| compound | symmetry | case | functional | combined contribution of all carbon atoms to the net spin magnetisation [electrons] | combined contribution of all hydrogen atoms to the net spin magnetisation [electrons] | combined contribution of all magnesium atoms to the net spin magnetisation [electrons] |
|---|---|---|---|---|---|---|
| C | Fd-3m, #227 | complex of substitutional Mg and interstitial H (Mg_C–Hᵢ), 0 charge state, S = 1/2, symmetry close to Cs | r²SCAN on HSE06 geometries | 0.94 | 0.01 | 0.05 |